Zr-Co-Ga compound Zr3Co3Ga in Cmcm, no. 63; r²SCAN; ΔH_f: -0.32 eV atom⁻¹
PbSnPoSe in R3m, no. 160; r²SCAN+rVV10; ΔH_f: -0.37 eV atom⁻¹
Mg-Pd-Au compound Mg6PdAu2 in P-3m1, no. 164; r²SCAN; ΔH_f: -0.46 eV atom⁻¹
WFe14Ge (tungsten iron germanide) in Cmmm, no. 65; r²SCAN; ΔH_f: 0.03 eV atom⁻¹